HSE06 predicts that an N dangling bond (backed by two Si) with added Cl near the interface of nitrided SiO2 on Si(001) (2.0 Å into the a-SiO2 from interface 2) (remark: one site in one model; shallow levels aren't counted; a lower structure may be missing) has a stable charge across the gap of Si of 0.00 e.
r2SCAN gives a Si vacancy near the interface of HfO2 on Si(001) (1.7 Å into the Si from interface 1, the upper (001) face of Si against HfO2, at a site bonded to 4 Si) (remark: one site in one model; shallow levels aren't counted; the defect moves or rebonds away from this site; includes a wider rearrangement of the stack) a stable charge across the gap of Si of 0.00 e.
HSE06 gives interstitial Fe near the Si(001)/Si4O5N2 interface (0.2 Å into the Si from interface 2, bonded to 1 N + 4 Si at charge +2, bonded to 1 N + 5 Si at charge -1) (remark: one site in one model; shallow levels aren't counted) a stable charge across the gap of Si of 1 e.
r2SCAN gives three-coordinate N bonded to three Si atoms in place of a dangling-bond Si near the Si2N2O/Si(001) boundary (depth in Si = 1.0 Å, relative to interface 2) (remark: one site in one model; shallow levels aren't counted) a stable charge across the gap of Si of 0.00 e.